TlC8F (P3) by r2SCAN+rVV10 -> theoretical density 4.67 g/cm3, E$_{hull}$ (compound itself excluded from the hull) 35 meV per atom, atomization energy per atom 6.83 eV per atom
CsSnBi (Imm2) by r2SCAN+rVV10 -> theoretical density 6.14 g/cm3, E$_{hull}$ (compound itself excluded from the hull) -11 meV per atom, atomization energy per atom 2.66 eV per atom
Nb$_5$B$_2$P (I4/mcm) by r2SCAN -> theoretical density 7.63 g/cm3, E$_{hull}$ (compound itself excluded from the hull) 423 meV per atom, atomization energy per atom 6.42 eV per atom, total DOS at the Fermi energy 0.62 per eV per atom
NbBr3F2 (I-4) by r2SCAN+rVV10 -> theoretical density 3.72 g/cm3, atomization energy per atom 4.09 eV per atom
SnF$_4$ (I4/mmm) by PBE -> theoretical density 4.24 g/cm3, atomization energy per atom 3.92 eV per atom; vs expt.: density = 4.78 g/cm³ (tetragonal), cohesive energy = 3.69 eV per atom (heats of formation)
KLiP2O6 (P21) by r2SCAN -> theoretical density 2.38 g/cm3, E$_{hull}$ (compound itself excluded from the hull) 29 meV per atom, atomization energy per atom 5.06 eV per atom
Y$_3$SbTe$_3$ (R3m) by r2SCAN+rVV10 -> theoretical density 5.52 g/cm3, E$_{hull}$ (compound itself excluded from the hull) 83 meV per atom, atomization energy per atom 4.86 eV per atom
Sr$_2$BiFeO$_6$ (C2/m) by r2SCAN -> theoretical density 6.73 g/cm3, E$_{hull}$ (compound itself excluded from the hull) 25 meV per atom, atomization energy per atom 4.87 eV per atom
ThMn$_2$GeC (Cmcm) by r2SCAN -> theoretical density 8.67 g/cm3, E$_{hull}$ (compound itself excluded from the hull) -57 meV per atom, atomization energy per atom 5.28 eV per atom, total DOS at the Fermi energy 0.09 per eV per atom
LuScFe$_4$ (F$\bar{4}$3m) by r2SCAN -> theoretical density 8.11 g/cm3, E$_{hull}$ (compound itself excluded from the hull) 6 meV per atom, atomization energy per atom 4.61 eV per atom, total DOS at the Fermi energy 0.87 per eV per atom
Ba$_2$PrMoO$_6$ (C2/m) by r2SCAN+U -> theoretical density 6.36 g/cm3, E$_{hull}$ (compound itself excluded from the hull) 13 meV per atom
Sr2CrVO6 (P4/mmm) by r2SCAN+U -> theoretical density 5.49 g/cm3, E$_{hull}$ (compound itself excluded from the hull) 79 meV per atom, total DOS at the Fermi energy 0.16 per eV per atom